| Compound | System | Theory | Remark | Result |
|---|---|---|---|---|
| surface-hydroxylated m-HfO$_{2}$($\bar{1}$11) (2.3 OH_t and 2.3 OH_br per nm²) | C atom (bonded to 3 H and Zn, and to Hf of the surface) of intact adsorbed ZnMe2, coverage 0.76 per nm² | PBEsol ΔSCF on r2SCAN+rVV10 geometries | not checked against measurements | core-level C 1s binding-energy shift (relative to C bonded to 3 H and Zn in gaseous ZnMe2) -0.89 eV |
| (101)-oriented α-cristobalite SiO$_{2}$ with a single-silanol surface concentration of 4.9 × 10¹⁴ cm⁻² | C atom (bonded to 3 C) of intact adsorbed Sc(MeCp)3, coverage 0.61 per nm² | PBEsol ΔSCF on r2SCAN+rVV10 geometries | not checked against measurements; partly dissociated, with a bond stretched by over 18% | core-level C 1s binding-energy shift (relative to C bonded to 3 C and Sc in gaseous Sc(MeCp)3) -1.07 eV |
| amorphous Al2O3 with 7.2 OH per nm² | C atom (bonded to H, O and 2 C; one of 4 alike) of intact adsorbed Ti(OiPr)4, coverage 0.45 per nm² | r2SCAN ΔSCF on r2SCAN+rVV10 geometries | not checked against measurements; one small patch, and a learned potential made the glass; the surface is metastable, as it has a lower form; a bond of the surface opens | core-level C 1s binding-energy shift (relative to C bonded to H, O and 2 C in gaseous Ti(OiPr)4) -0.09 eV; initial-state part of the C 1s shift (relative to C bonded to H, O and 2 C in gaseous Ti(OiPr)4) 0.66 eV; final-state (screening) part of the C 1s shift (relative to C bonded to H, O and 2 C in gaseous Ti(OiPr)4) -0.75 eV |